First-principles data

Task: estimate the r2SCAN result for TaNbRhCu in Pmmm.
Answer: color coordinate L* 85, CIELAB a* 0.00, CIE 1976 b* coordinate 14 and CIELAB chroma C* 14

Task: estimate the r2SCAN result for LaPd2In2 in I4/mmm.
Answer: density of states at the Fermi level 0.67 per eV per atom